Calculated properties

## CaFeRuSi2 (space group I-4m2, No. 119)
r2SCAN meta-GGA results
mean atomic spin moment of iron including its induced spin density: 2.25 μ_B

## KPbMnCl6 (space group C2/c, No. 15)
r2SCAN+U+rVV10 results
mean atomic spin moment of manganese including its induced spin density: 4 μ_B

## VPdPt (space group Cmcm, No. 63)
r2SCAN meta-GGA results
mean atomic spin moment of vanadium including its induced spin density: 1.39 μ_B

## MgZnNiMnTi4O12 (space group P1)
r2SCAN+U results
mean atomic spin moment of nickel including its induced spin density: 2 μ_B
mean atomic spin moment of manganese including its induced spin density: 5 μ_B